Calculated properties

Task: estimate the PET-OMat-S (machine-learned potential) result for the calcium aluminum sulfide CaAl<sub>2</sub>S<sub>4</sub> (I-4, tetragonal) (remark: doubtful: it relaxed to a cell whose proportions differ from the given one's by over 8%).
Answer: B<sub>0</sub> 26 GPa